Simulation summary

Within r2SCAN+rVV10, Cs3AgPo [P6_3/m] is found to have a ħω_p of 1.38 eV, a vF,rms of 3.58 ×10⁵ m/s, a figure of merit ρ0λ of 106 ×10⁻¹⁶ Ω m², a lowest plasma frequency ωp of 0.68 eV, a largest principal value of ωp of 2.18 eV and a ρ × λ (best axis) of 46.7 ×10⁻¹⁶ Ω m².